Calculated properties

AuCuCs₂O₂ (No. 44) by DFT-r2SCAN -> calculated lowest direct bandgap 1.34 eV
Fe3P (I-4) by DFT-PBE -> V/N 11.2 Å^3/atom
V₂KO₂F₅ (No. 139) by a learned potential, on a structure that the potential relaxed and DFT didn't -> MLIP-relaxed volume (no DFT relaxation) 12.45 Å^3/atom, MLIP formation energy (MLIP-relaxed structure, no DFT relaxation) -2.934 eV/atom, MLIP energy above competing phases (MLIP-relaxed structure, no DFT relaxation) 19 meV per atom
LaLiB₂O₅ (No. 20) by DFT-r2SCAN -> net spin moment 0.00 μ_B/atom
ZnSr₂As₂ (No. 36) by DFT-HSE06 -> enthalpy of formation -1.08 eV/atom
full-Heusler TiCo₂Ge, double counting: fixed, kelvin: 600 by PBEsol+DMFT at 600 K with a fixed double counting -> magnetic-ion PDOS normalized to the total DOS at the poorer DMFT gap edge (0 when the gap is absent or determined by a wide band) 0.0 %
RuNiSr₂O₆ (No. 87) by DFT-r2SCAN (remark: the magnetic order is undecided) -> net spin moment 0.40 μ_B/atom
AlAg₄Eu (No. 187) by DFT-r2SCAN -> V/N 20.9 Å^3/atom
InCuPdMg (No. 216) by DFT-r2SCAN -> V/N 16.2 Å^3/atom
EuCu2Ge2 (I4/mmm) by DFT-r2SCAN -> enthalpy of formation -0.48 eV/atom
V₂TaSi (No. 131) by DFT-r2SCAN -> V/N 14.2 Å^3/atom
SnSr₂BaS₄ (No. 123) by DFT-r2SCAN -> calculated E_g 0.88 eV